Simulation summary

As2CaO8V(100) surface (C2/m, monoclinic), 8.0 Å thick / PBEsol / E_surf 0.78 J/m²